Calculations on La on Hf's site in a stack of monoclinic HfO2(010) between TiN(001) electrodes with 7.5 more O per nm² (3.0 Å from the electrode's outer plane at interface 1, in the monoclinic HfO2, at a site bonded to 7 O, 9.4×10¹³ per cm²) with DFT-HSE06 (remark: one site in one model; includes another atom's leaving its site; includes a wider rearrangement of the stack; only its sign was checked against measurements) yield a shift of the metal/oxide barrier for electrons (positive toward higher effective work function) of 0.26 eV.